| formula | symmetry | functional | E_form [eV/atom] | experiment |
|---|---|---|---|---|
| tetragonal TiSnO4 | I41md | r2SCAN meta-GGA | -2.5 | - |
| monoclinic Li2I3 | C2/m | r2SCAN+D4 | -1.1 | - |
| tetragonal Hg2GeTe4 | I-4 | r2SCAN+rVV10 | -0.1 | - |
| tetragonal Gd2Be3W2O12 | I41/acd | r2SCAN meta-GGA | -2.9 | - |
| monoclinic NbSiN3 | C2/m | r2SCAN meta-GGA | -1.0 | - |
| AgBe3AlO5 | R3m | r2SCAN meta-GGA | -2.6 | - |
| rhombohedral HgGa2Si6Se2 | R-3m | r2SCAN+rVV10 | -0.2 | - |
| rhombohedral Tl2CaS2 | R-3m | r2SCAN+rVV10 | -1.2 | - |
| zircon-type LuVO4 | - | HSE06 hybrid DFT | -3.1 | - |
| Ta4CN3 | P-3m1 | GGA-PBEsol | -1.1 | - |
| cubic YPd3Se4 | Pm-3n | r2SCAN meta-GGA | -0.9 | - |
| hexagonal SrCa3Al4Si4 | P-6m2 | r2SCAN meta-GGA | -0.4 | - |
| monoclinic Li2ScAlS4 | C2 | r2SCAN meta-GGA | -1.6 | - |
| trigonal MoSiSe4 | P-3m1 | vdW-DF-cx | -0.5 | - |
| orthorhombic Bi2As | Imma | r2SCAN+rVV10 | 0.1 | - |
| ScGaSi | Cmcm | GGA-PBEsol | -0.6 | - |
| ScTaO4 | I41/a | r2SCAN meta-GGA | -3.4 | - |
| monoclinic ordered Hf0.5Zr0.5S3 | Pm | r2SCAN+rVV10 | -1.4 | - |
| tetragonal LiMn4Ge3Te8 | P4mm | r2SCAN meta-GGA | -0.4 | - |
| hexagonal In3O3(BO3) | P63/m | r2SCAN meta-GGA | -2.0 | - |
| monoclinic La6(B3O9)(BO3)3 | Pm | r2SCAN meta-GGA | -3.3 | - |
| defect chalcopyrite ZnGa2Se4 | - | r2SCAN+rVV10 | -0.8 | - |
| tetragonal HfCdAl38Sb40 | P-42m | r2SCAN+rVV10 | -0.2 | - |
| orthorhombic Sn3Ge5Si2O20 | Cmm2 | HSEsol | -2.0 | - |
| orthorhombic Co3BeSi4 | Immm | r2SCAN meta-GGA | -0.3 | - |
| cubic VMnCoGa | F-43m | r2SCAN meta-GGA | -0.2 | - |
| orthorhombic Sr2LaAlGe2O9 | Cmcm | r2SCAN meta-GGA | -2.9 | - |
| K4Cu2O3 | P-1 | r2SCAN+U | -1.2 | - |
| orthorhombic In2Se3 | Cmc21 | optB86b-vdW | -0.5 | In2Se3 (hexagonal): formation enthalpy -326 kJ/mol |
| rhombohedral PdAu3H | R-3m | r2SCAN meta-GGA | 0.0 | - |
| Ta3NbMo2C2N4 | Pm | r2SCAN meta-GGA | -0.9 | - |
| cubic La8BiSe7 | Fm-3m | r2SCAN meta-GGA | -2.1 | - |